DFT results

## aminated m-HfO$_2$(001) surface with bridging NH$_2$ and bridging OH coverages of 3.8 and 3.8 nm⁻², respectively, surface Hf atom (bonded to 5 O and N, and to O of the adsorbate; 1.2 Å below the adsorbate-free surface's top heavy atom; one of 2 alike) beside reacted HCOOH (split into CHO2 (on Hf) and H (on N)), adsorbed at an areal density of 0.95/nm²
HSE06 ΔSCF on r²SCAN+rVV10 geometries results
remark: its lab check passed, but had no case like this; the surface is metastable, as it has a lower form; its calibration, in a metal, may not carry over; other products may be lower; less sure for a transition metal in a compound
core-level Hf 4f7/2 binding energy (from the vacuum level of the adsorbate-free surface, calibrated to one measured line): 20.76 eV